GGA-PBEsol gives tetragonal ordered Sn0.0625Ge0.0625Si0.875 [#111] a ΘD (elastic) of 528.6 K.

LDA gives GaHg [P213] (-2% uniaxial strain along [001]) an electronic DOS in a window of about ±0.2 eV centered on the Fermi energy of 0.441 states/eV per atom.

GGA-PBE gives orthorhombic VTiW2O8 [#71] (+2.4% biaxial strain parallel to (001), zero out-of-plane strain) (remark: not the ground state; doubtful) an electronic DOS in a window of about ±0.4 eV centered on the Fermi energy of 0.393 states/eV per atom, a largest atomic spin magnetic moment of 1.454 μ_B and an E_strain of 22.38 meV per atom.

r²SCAN+D3(BJ) gives trigonal ordered AlSe0.75S0.25 [#156] an effective mass of electrons of 0.55 m_e.